Simulation summary

- Ru1 Si1 (I4/mmm): r²SCAN D_calc 8.08 g cm⁻³, energy above the convex hull of competing phases 184 meV/atom, atomisation energy per atom 5.96 eV atom⁻¹, DOS at the Fermi level 0.45 per eV per atom [lab value: Ru1 Si1 (FeSi type, P213): density = 8.25 g/cm³]